- TbNiBi (F-43m): DFT-PBEsol V/N 21.8 Å^3/atom